Task: estimate the r2SCAN+rVV10 result for As2P (Cm).
Answer: elastic stiffness C46 6.2 GPa

Q: What does r2SCAN+U give for the chromium tantalum fluoride CrTaF₆ (Fm-3m, No. 225)?
A: The volumetric mass density is 3.84 g/cm³.

Task: estimate the r2SCAN result for the sodium yttrium bismuth sulfide Na₄Y₃BiS₈ (R-3m, No. 166).
Answer: hole effective mass m_h* in the (001) plane 0.96 m_e and c-axis hole mass m_h,c 4.2 m_e

Task: estimate the r2SCAN result for ScMo5 (Cmmm).
Answer: bulk modulus B_0 212 GPa

Q: What does r2SCAN give for the barium nickel carbide Ba₂NiC₂ (P-3m1, No. 164)?
A: The Fermi-level density of states is 0.46 per eV per atom.

Task: estimate the r2SCAN result for Ti₂TaRh intermetallic (P4/mmm, No. 123).
Answer: volume 16 Å3/atom

Task: estimate the r2SCAN+U result for the strontium manganese tin oxide Sr₂Mn₂SnO₈ (C2/m, No. 12).
Answer: electron DOS mass m_de 5.1 m_e, effective density of states in the conduction band at 300 K 2.9e+20 cm^-3, splitting between the lowest CB and the next like-spin CB 0.19 eV, effective mass of holes 4.3 m_e, density of states effective mass of holes 3.9 m_e and 300 K effective density of valence-band states N_V 1.9e+20 cm^-3

Task: estimate the r2SCAN+rVV10 result for the calcium protactinium plutonium arsenide Ca₂PaPuAs₄ (P2/m, No. 10).
Answer: net magnetic moment μ 0.6 Bohr magnetons per atom